Compound; Space group; Case; Functional; Result
Sr₂CaMgCl₈; Cmmm; (100)-plane biaxial strain: +2%; PBEsol+D3(BJ); computed bandgap energy 4.70 eV
ordered BaIn₂.₅Al₁.₅; P4̄m2; (001)-plane biaxial strain: -1.5%; r²SCAN; ε_⊥ (normal to the (001) plane) 0.966 %